An O atom (bonded to 2 Ga and 1 Zn; 1.68 Å from the defect) at interstitial H (charge +1; as a hydroxyl; nearest metals Ga at 2.5 Å, Ga at 2.6 Å, Zn at 2.6 Å, In at 2.7 Å and Ga at 2.9 Å) in amorphous InGaZnO4 of low density (5.24 g/cm³) was studied in HSE06 on r²SCAN geometries (remark: such values missed their lab check; a learned potential made the glass), where its quadrupole coupling C_Q of ¹⁷O equals 4.82 MHz.